DFT results

compound; symmetry; functional; mean distance from Nb to its 2 nearest neighbours [Å]
NbOI2; C2/m, #12; HSE06+D3; 1.923